According to r2SCAN meta-GGA, intermetallic RbGa3 (I-4m2) has an enthalpy of formation of -0.2 eV atom⁻¹.
At the r2SCAN meta-GGA level, cesium actinium molybdenum oxide (CsAcMo2O8) (P-3m1) shows an enthalpy of formation of -2.6 eV atom⁻¹.
At the r2SCAN meta-GGA level, Hf5SnSb2 (I4/mcm) shows an enthalpy of formation of -0.5 eV atom⁻¹.
According to r²SCAN+rVV10, lead yttrium gallium chloride (PbYGaCl6) (P42nm) has an enthalpy of formation of -1.8 eV atom⁻¹.
According to r2SCAN meta-GGA, ZrSi2-type titanium digermanide has an enthalpy of formation of -0.4 eV atom⁻¹.
According to r2SCAN meta-GGA, intermetallic SrGa5 (I4/mmm) has an enthalpy of formation of -0.4 eV atom⁻¹.
At the r²SCAN+U level, magnesium nickel iron oxide (Mg6NiFeO8) (Pmmm) shows an enthalpy of formation of -2.6 eV atom⁻¹.
According to r2SCAN meta-GGA, intermetallic W2Ru3Ir3 (Pm) has an enthalpy of formation of -0.3 eV atom⁻¹.
At the r²SCAN+U level, potassium cobalt oxide (K5Co2O6) (C2/c) shows an enthalpy of formation of -1.5 eV atom⁻¹.
According to r2SCAN meta-GGA, Li2IrAgH6 (P-3m1) has an enthalpy of formation of -0.3 eV atom⁻¹.
At the r²SCAN+rVV10 level, C18H17FO4 (P-1) shows an enthalpy of formation of -0.2 eV atom⁻¹.
According to r2SCAN meta-GGA, intermetallic Sc3Cu2 (P4/mbm) has an enthalpy of formation of -0.2 eV atom⁻¹.